InGaZnO4 quenched into the amorphous state at 270 K ps⁻¹, Ga atom (bonded to 5 O; 3.12 Å from the defect) at interstitial H (charge -1; as a hydroxyl; nearest metals In at 2.6 Å, In at 2.7 Å, Ga at 2.8 Å, In at 2.8 Å and In at 3.0 Å) | HSE06 on r2SCAN geometries (remark: such values missed their lab check; a learned potential made the glass; metals trap two of the electrons, and in HSE06 such forms are almost never as stable as charge +1; includes a lasting rearrangement of the glass) | ⁷¹Ga quadrupole coupling constant (C_Q): -17.9 MHz
amorphous In-Ga-Zn oxide (In:Ga:Zn = 2:1:3), Ga atom (bonded to 4 O; to 5 O without the defect; 2.52 Å from the defect) at an O vacancy (charge +2; the missing O was bonded to 1 In, 1 Ga and 2 Zn; nearest metals Zn at 2.1 Å, Zn at 2.2 Å, In at 2.4 Å, Ga at 2.5 Å and In at 3.0 Å) | LAK on r2SCAN geometries (remark: such values missed their lab check; a learned potential made the glass) | ⁷¹Ga quadrupole coupling constant (C_Q): -31.2 MHz
amorphous Ga2O3, Ga atom (bonded to 4 O; 3.61 Å from the defect) at an O vacancy holding one H (charge +1; as H on metal; the missing O was bonded to 3 Ga; nearest metals Ga at 1.8 Å, Ga at 1.9 Å, Ga at 2.4 Å, Ga at 3.3 Å and Ga at 3.6 Å) | r2SCAN (remark: such values missed their lab check; a learned potential made the glass) | ⁷¹Ga quadrupole coupling constant (C_Q): -21.7 MHz | quadrupolar asymmetry parameter ηQ: 0.86
amorphous gallium-zinc oxide (1:1 Ga:Zn), Ga atom (bonded to 4 O; 2.85 Å from the defect) at interstitial H (charge -1; as a hydroxyl; nearest metals Ga at 2.4 Å, Ga at 2.5 Å, Zn at 2.5 Å, Ga at 2.7 Å and Ga at 2.9 Å) | r2SCAN (remark: such values missed their lab check; a learned potential made the glass; metals trap two of the electrons, and in HSE06 such forms are almost never as stable as charge +1; includes a lasting rearrangement of the glass) | ⁷¹Ga quadrupole coupling constant (C_Q): 15.7 MHz | quadrupolar asymmetry parameter ηQ: 0.17
amorphous In-Ga-Zn-O (In:Ga:Zn = 1:1:2), Ga atom (neighbours O at 1.80, 1.80, 1.85 and 1.91 Å; nearest metal Zn at 2.98 Å; 2.42 Å from the defect) at interstitial H (charge +1; as a hydroxyl; nearest metals Ga at 2.4 Å, Zn at 2.5 Å, Ga at 3.2 Å, In at 3.3 Å and In at 3.6 Å) | HSE06 on r2SCAN geometries (remark: such values missed their lab check; a learned potential made the glass; the sign means little, as η is near 1) | ⁷¹Ga quadrupole coupling constant (C_Q): 16.4 MHz | quadrupolar asymmetry parameter ηQ: 1
amorphous In-Ga-Zn-O (In:Ga:Zn = 1:3:6), Ga atom (bonded to 5 O; 2.38 Å from the defect) at interstitial H (charge +1; as a hydroxyl; nearest metals Zn at 2.4 Å, Ga at 2.4 Å, Ga at 2.5 Å, Ga at 2.5 Å and Zn at 2.6 Å) | r2SCAN (remark: such values missed their lab check; a learned potential made the glass; includes a lasting rearrangement of the glass; the sign means little, as η is near 1) | ⁷¹Ga quadrupole coupling constant (C_Q): -16.5 MHz | quadrupolar asymmetry parameter ηQ: 0.90
amorphous In-Ga-Zn oxide (In:Ga:Zn = 4:1:1), Ga atom (bonded to 4 O; to 5 O without the defect; 2.37 Å from the defect) at an O vacancy holding one H (charge +1; as H on metal; the missing O was bonded to 3 In and 1 Ga; nearest metals In at 2.2 Å, In at 2.2 Å, In at 2.3 Å, Ga at 2.4 Å and In at 3.1 Å) | LAK on r2SCAN geometries (remark: such values missed their lab check; a learned potential made the glass) | ⁷¹Ga quadrupole coupling constant (C_Q): 12.4 MHz
amorphous In-Ga oxide (In:Ga = 1:1), Ga atom (bonded to 4 O at 1.81 to 1.88 Å), defect-free, quenched sample 1 | LAK on r2SCAN geometries (remark: such values missed their lab check; a learned potential made the glass) | ⁷¹Ga quadrupole coupling constant (C_Q): 14.6 MHz
amorphous In-Ga-Zn-O (In:Ga:Zn = 2:2:1), Ga atom (bonded to 5 O; 3.80 Å from the defect) at interstitial H (charge -1; as H on metal; nearest metals Ga at 1.7 Å, Zn at 1.7 Å, In at 3.0 Å, Ga at 3.0 Å and In at 3.2 Å) | HSE06 on r2SCAN geometries (remark: such values missed their lab check; a learned potential made the glass; usually not the lowest form at this charge; includes a lasting rearrangement of the glass) | ⁷¹Ga quadrupole coupling constant (C_Q): -10.7 MHz
amorphous In-Ga-Zn-O (In:Ga:Zn = 1:3:2), Ga atom (bonded to 4 O; 3.68 Å from the defect) at an O vacancy (charge +2; the missing O was bonded to 2 In, 1 Ga and 1 Zn; nearest metals In at 2.1 Å, Ga at 2.2 Å, Zn at 2.5 Å, Zn at 3.6 Å and In at 3.6 Å) | r2SCAN (remark: such values missed their lab check; a learned potential made the glass) | ⁷¹Ga quadrupole coupling constant (C_Q): 8.4 MHz | quadrupolar asymmetry parameter ηQ: 0.33
amorphous In-Ga-Zn oxide (In:Ga:Zn = 3:1:2), Ga atom (bonded to 5 O at 1.87 to 1.97 Å), defect-free, quenched sample 6 | HSE06 on r2SCAN geometries (remark: such values missed their lab check; a learned potential made the glass) | ⁷¹Ga quadrupole coupling constant (C_Q): 5.5 MHz
amorphous indium-gallium oxide (2:1 In:Ga), Ga atom (bonded to 4 O at 1.83 to 1.86 Å), defect-free quenched configuration #2 | r2SCAN (remark: such values missed their lab check; a learned potential made the glass) | ⁷¹Ga quadrupole coupling constant (C_Q): -11.8 MHz | quadrupolar asymmetry parameter ηQ: 0.65